r2SCAN+rVV10 predicts that a C atom (in CH3; bonded to 3 H, and to Al of the surface) of the adsorbed product of the step OMe* → O* + CH3* (earlier: OMe is adsorbed alone) on bare Al(111) slab (surface concentration Γ = 0.91 nm⁻²) (remark: the product may have lower forms) has a bond length C-H of 1.09 Å, a bond length C-Al (to the surface) of 1.97 Å and a height above the adsorbate-free surface's top heavy atom of 3.0 Å.
r2SCAN+rVV10 predicts that a C atom (in C14H18Ru; bonded to 3 H and C; one of 2 alike) of reacted Ru(EtCp)2 (rearranged) on bare Ru(0001) slab (surface concentration Γ = 0.99 nm⁻²) (remark: other products may be lower) has a bond length C-H of 1.09 Å, a bond length C-C of 1.52 Å and a height above the adsorbate-free surface's top heavy atom of 5.0 Å.
r2SCAN+rVV10 gives a C atom (bonded to H, O and 2 C) of intact adsorbed iPrOH on MgO(100) (clean surface) (surface concentration Γ = 0.71 nm⁻²) a bond length C-H of 1.10 Å, a bond length C-O of 1.44 Å, a shortest bond length C-C of 1.51 Å, a longest bond length C-C of 1.52 Å and a height above the adsorbate-free surface's top heavy atom of 3.1 Å.
r2SCAN+rVV10 predicts that a C atom (in C5H7O2; bonded to H and 2 C) of reacted acetylacetone (enol) (split into C5H7O2 (on Hf) and H (on O)) on bare amorphous HfO2 (coverage 0.84 per nm²) (remark: one small patch, and a learned potential made the glass; other products may be lower) has a bond length C-H of 1.08 Å, a shortest bond length C-C of 1.40 Å, a longest bond length C-C of 1.41 Å and a height above the adsorbate-free surface's top heavy atom of 1.7 Å.
r2SCAN+rVV10 gives a C atom (bonded to H, 2 C and Ru; one of 3 alike) of intact adsorbed (benzene)(1,3-cyclohexadiene)ruthenium on bare Mo(110) (coverage 0.89 per nm²) (remark: partly dissociated, with a bond stretched by over 18%) a bond length C-H of 1.09 Å, a shortest bond length C-C of 1.39 Å, a longest bond length C-C of 1.51 Å, a bond length C-Ru of 2.33 Å and a height above the adsorbate-free surface's top heavy atom of 4.2 Å.
r2SCAN+rVV10 predicts that a C atom (in C10H16, which has no bond to the surface; bonded to 3 H and C; one of 5 alike) of reacted Sr(C5Me5)2 (split into C10H15Sr (on O) and C10H16 (with H from the slab, with no bond to the surface)) on α-cristobalite SiO2(101) with 4.9 single silanols per nm² (coverage 0.61 per nm²) (remark: other products may be lower) has a bond length C-H of 1.09 Å, a bond length C-C of 1.49 Å and a height above the adsorbate-free surface's top heavy atom of 4.7 Å.
r2SCAN+rVV10 gives a C atom (in C5HF6O2; bonded to H and 2 C) of reacted hexafluoroacetylacetone (enol) (split into C5HF6O2 (on Y) and H (on O)) on fluorinated (111) face of bixbyite-structured Y2O3 carrying 3.1 bridging fluorine atoms per square nanometer (surface concentration Γ = 0.52 nm⁻²) (remark: other products may be lower) a bond length C-H of 1.08 Å, a shortest bond length C-C of 1.39 Å, a longest bond length C-C of 1.41 Å and a height above the adsorbate-free surface's top heavy atom of 2.1 Å.
r2SCAN+rVV10 gives a C atom (bonded to 3 H and C) of intact adsorbed EtSH on bare β-Si3N4(10-10) (coverage 0.76 per nm²) a bond length C-H of 1.09 Å, a bond length C-C of 1.51 Å and a height above the adsorbate-free surface's top heavy atom of 3.1 Å.
r2SCAN+rVV10 gives a C atom (in C7H18NSi, which has no bond to the surface; bonded to 3 H and Si; C-Si 1.86 Å) of reacted trimethyl(pyrrolidino)silane (turned into C7H18NSi (with H from the slab, with no bond to the surface)) on hydroxylated (001) surface of anatase TiO2 with 4.7 terminal OH groups per nm² (surface concentration Γ = 0.78 nm⁻²) (remark: the real surface's full reconstruction is left out; other products may be lower) a bond length C-H of 1.09 Å and a height above the adsorbate-free surface's top heavy atom of 5.0 Å.
r2SCAN+rVV10 predicts that a C atom (in C7H9; bonded to H and 2 C, and to Ir of the surface; C-C 1.49 to 1.50 Å, C-surface Ir 2.12 Å) of the adsorbed product of the step Ru(EtCp)2 → Ru(EtCp)* + EtCp* on bare Ir(111) slab (surface concentration Γ = 0.98 nm⁻²) (remark: the product may have lower forms) has a bond length C-H of 1.09 Å and a height above the adsorbate-free surface's top heavy atom of 2.1 Å.
r2SCAN+rVV10 predicts that a C atom (in C2H6In; bonded to 3 H and In; one of 2 alike) of the adsorbed product of the step InMe3 → InMe2* + Me* on bare Co(0001) (coverage 1.19 per nm²) (remark: the product may have lower forms) has a bond length C-H of 1.09 Å, a bond length C-In of 2.18 Å and a height above the adsorbate-free surface's top heavy atom of 3.5 Å.
r2SCAN+rVV10 gives a C atom (in C4H10AlO; bonded to H, O and 2 C) of reacted AlMe2(OiPr) (split into C4H10AlO (on Ge and Si) and CH3 (on Si)) on buckled-dimer Si0.5Ge0.5(100)p(2×2) surface without adsorbates (surface concentration Γ = 0.82 nm⁻²) (remark: one random arrangement of the alloy; other products may be lower) a bond length C-H of 1.10 Å, a bond length C-O of 1.48 Å, a bond length C-C of 1.51 Å and a height above the adsorbate-free surface's top heavy atom of 2.1 Å.